According to rigid-ion Morse (force field), Ba2SrTi3O9 [Pmm2] (-0.5% uniaxial strain along [100]) (remark: doubtful) has a mean atomic volume of 12.6 A^3/atom.
At the GGA-PBE level, Ba₂O₉PbZr₃ [P4/mmm] (at 5 GPa) shows a mean atomic volume of 14.5 A^3/atom.
According to PET-OMAD-S (machine-learned potential), BaINSr [R3m] has a compression modulus of 39 GPa.
According to AM05, GaNaSeTe [P4mm] has a DOS within ~0.2 eV of E_F of 0.368 states/eV per atom and a mean magnitude of the group velocity on the Fermi surface of 7.380 10⁵ m/s.